First-principles data

bare NiSi(010), in the setting Pnma, whose b is the shortest axis, surface Ni atom (bonded to 4 Si, and to 2 C of the adsorbate; 0.1 Å above the adsorbate-free surface's top heavy atom) beside intact adsorbed CoCp2, coverage 0.89 per nm²; r²SCAN ΔSCF on r²SCAN+rVV10 geometries (remark: its lab check passed, but had no case like this; the thin slab distorts; the surface is metastable, as it has a lower form; partly dissociated, with a bond stretched by over 18%; its calibration, in a metal, may not carry over; a bond of the surface opens); Ni 2p3/2 core-level binding energy relative to E<sub>F</sub> (calibrated against one experimental peak) 852.97 eV
Si(100)-(2×1), with one H on each dimer atom, Ni atom (in C5H7NiO2; bonded to 2 O, and to 2 Si of the surface) of the adsorbed product of the step Si-H* + Ni(acac)2 → Si-Ni(acac)* + Hacac, coverage 0.85 per nm²; PBEsol ΔSCF on r²SCAN+rVV10 geometries (remark: its lab check passed, but had no case like this; its calibration, in a metal, may not carry over; the product may have lower forms; less sure for a transition metal in a compound); Ni 2p3/2 binding energy (referenced to the vacuum level of the adsorbate-free surface, calibrated to one measured line) 857.04 eV
bare (111)-oriented nickel surface, surface Ni atom (bonded to 9 Ni, and to Zn of the adsorbate; level with the adsorbate-free surface's top heavy atom; one of 3 alike) beside the adsorbed product of the step ZnEt2 → ZnEt* + Et*, coverage 1.20 per nm²; r²SCAN ΔSCF on r²SCAN+rVV10 geometries (remark: its lab check passed, but had no case like this; its calibration, in a metal, may not carry over; the product may have lower forms; about the mean of a spin-split line); Ni 2p3/2 core-level binding energy relative to E<sub>F</sub> (calibrated against one experimental peak) 851.98 eV